cubic gallium phosphide | PET-MAD-S 1.6 (machine-learned potential) | Γ-point frequency of the computational cell's topmost phonon branch 357.2 cm⁻¹
CuAu-ordered InGaSb2 [P-4m2] | DFT (PBE) | Γ-point frequency of the computational cell's topmost phonon branch 187.4 cm⁻¹ | InSb–GaSb mixing energy (F-43m endmembers as reference) 15.27 meV atom⁻¹
Ca6SiGeO2 [Imm2] | SevenNet-0 (machine-learned potential) | Γ-point frequency of the computational cell's topmost phonon branch 322.9 cm⁻¹ | Ca3GeO–Ca3SiO mixing energy (Imma endmembers as reference) -2.006 meV atom⁻¹
NaLiPtH4 [I-4m2] | SevenNet-0 (machine-learned potential) (remark: doubtful: it relaxed to a cell whose proportions differ from the given one's by over 8%) | Γ-point frequency of the computational cell's topmost phonon branch 2265 cm⁻¹ | Na2PtH4–Li2PtH4 mixing energy (I4/mmm endmembers as reference) 7.517 meV atom⁻¹
SnSiGe2 [Cm] | DFT-LDA | Γ-point frequency of the computational cell's topmost phonon branch 399.4 cm⁻¹
Be2TeSe [P-4m2] | r2SCAN meta-GGA | Γ-point frequency of the computational cell's topmost phonon branch 590.6 cm⁻¹
InAlGa4As6 [P3m1] | GFN1-xTB (tight binding) | Γ-point frequency of the computational cell's topmost phonon branch 337.1 cm⁻¹ | InGa5As6–InAl5As6 mixing energy (P3m1 endmembers as reference) -24.64 meV atom⁻¹
SnGe3Si8 [P1] | GFN1-xTB (tight binding) | Γ-point frequency of the computational cell's topmost phonon branch 463.9 cm⁻¹ | GeSi2–SnSi2 mixing energy (C2/m endmembers as reference) -37.00 meV atom⁻¹
TlAg3 [Fm-3m] | PBE+D3(BJ) | Γ-point frequency of the computational cell's topmost phonon branch 129.7 cm⁻¹
Ag3NbS4 [P-43m] | DFT (PBE) | Γ-point frequency of the computational cell's topmost phonon branch 378.8 cm⁻¹ | ν_VRH 0.278 | longitudinal sound speed in the polycrystalline material 3.150 km s⁻¹ | polycrystalline transverse sound velocity 1.746 km s⁻¹ | Debye characteristic temperature from elastic data 190.0 K
ScAlN2 [P4/mmm] | r2SCAN meta-GGA | Γ-point frequency of the computational cell's topmost phonon branch 651.6 cm⁻¹ | ScN–AlN mixing energy (Fm-3m endmembers as reference) 208.7 meV atom⁻¹
lead bromide (PbBr2), sheet | DFT-LDA | Γ-point frequency of the computational cell's topmost phonon branch 148.1 cm⁻¹
Ca3AsPO8 [R3m] | MACE-MPA-0+D3(BJ) (machine-learned potential) | Γ-point frequency of the computational cell's topmost phonon branch 1012 cm⁻¹
BaPbMoWO8 [I-4] | BLYP | Γ-point frequency of the computational cell's topmost phonon branch 882.7 cm⁻¹ | Pb2MoWO8–Ba2MoWO8 mixing energy (I-4 endmembers as reference) 4.810 meV atom⁻¹
Mo2WO9 [Cmmm] | DFT (PBE) | Γ-point frequency of the computational cell's topmost phonon branch 902.9 cm⁻¹
Au4Pb2As2PSb [Cm] | PET-MAD-S 1.6 (machine-learned potential) | Γ-point frequency of the computational cell's topmost phonon branch 385.3 cm⁻¹
NaCl-type tin monosulfide | revPBE | Γ-point frequency of the computational cell's topmost phonon branch 105.2 cm⁻¹
Si5Ge3 [P-43m] | GFN1-xTB (tight binding) | Γ-point frequency of the computational cell's topmost phonon branch 411.9 cm⁻¹ | alloy formation energy referenced to the Fd-3m phases of germanium and silicon -68.47 meV atom⁻¹
PbCd5Se2S3Te [Cm] | PET-OMat-S+D3(BJ) (machine-learned potential) | Γ-point frequency of the computational cell's topmost phonon branch 268.7 cm⁻¹ | PbCd5Se5Te–PbCd5S5Te mixing energy (Cm endmembers as reference) 12.33 meV atom⁻¹
Al3GaO6 [Cm] | SevenNet-0 (machine-learned potential) | Γ-point frequency of the computational cell's topmost phonon branch 777.1 cm⁻¹ | Ga2O3–Al2O3 mixing energy (C2/m endmembers as reference) 4.819 meV atom⁻¹
Mg2Cd2CaZnO6 [Cm] | r2SCAN meta-GGA | Γ-point frequency of the computational cell's topmost phonon branch 593.1 cm⁻¹
Al3GaSe4 [I-42m] | PET-OMat-S (machine-learned potential) | Γ-point frequency of the computational cell's topmost phonon branch 361.6 cm⁻¹
BST50 (BaSrTi2O6) [R3m] | MACE-MPA-0 (machine-learned potential) | Γ-point frequency of the computational cell's topmost phonon branch 789.6 cm⁻¹
MgZn3O4 [Pm-3m] | DFT (PBE) | Γ-point frequency of the computational cell's topmost phonon branch 452.9 cm⁻¹ | MgO–ZnO mixing energy (Fm-3m endmembers as reference) -4.989 meV atom⁻¹